Simulation summary

At the r²SCAN level, ScBi (space group Pm-3m) shows a ρ of 8.220 g cm⁻³, an average distance from each atom to its closest neighbor of 3.218 angstrom, a unit-cell parameter a of 3.716 angstrom and a mean bond length between the Bi site and its 8 nearest neighbours of 3.218 angstrom.